At the AM05 level, rock-salt ZrN (-1.6% isotropic strain within the (111) plane) (remark: doubtful) shows an energy relative to the unstrained cell of 8.095 meV/atom. According to DFT (LDA), ordered Si₀.₅Ge₀.₅ (P6̄m2, #187) (shear strain of +2.4% between the [0001] and [112̄0] directions) has an energy relative to the unstrained cell of 1.821 meV/atom and a shear stress of 1.171 GPa. According to DFT-r2SCAN, ilmenite-type LiNbO3 (R-3) (+1% biaxial strain in the (11-20) plane) has an energy relative to the unstrained cell of 1.066 meV/atom and a mean in-plane stress, positive in tension of 1.508 GPa. At the MS-B86bl level, ordered In₀.₅Ga₀.₂₅Al₀.₂₅N (P4̄2m, #111) (-3% isotropic strain within the (001) plane) shows an energy relative to the unstrained cell of 16.33 meV/atom and a mean in-plane stress, positive in tension of -6.611 GPa. At the PET-OMat-S (machine-learned potential) level, Sc2S (P4/nmm) (+0.75% biaxial strain in the (100) plane) shows an energy relative to the unstrained cell of 0.673 meV/atom and a mean in-plane stress, positive in tension of 0.708 GPa. At the rVV10 level, Sc₂CF₂ (R3̄m, #166) (+1.5% isotropic strain within the (0001) plane) shows an energy relative to the unstrained cell of 5.302 meV/atom and a mean in-plane stress, positive in tension of 4.184 GPa. At the PET-OMAD-S (machine-learned potential) level, HgZn₅S₄Te₂ (R3, #146) (shear strain of +1.5% between the [112̄0] and [0001] directions) shows an energy relative to the unstrained cell of 0.335 meV/atom and a shear stress of 0.316 GPa. At the PET-MAD-S 1.6 (machine-learned potential) level, fluorite-type PtAl2 (Fm-3m) (+3.38% shear strain between [001] and [110]) shows an energy relative to the unstrained cell of 2.392 meV/atom and a shear stress of 1.258 GPa.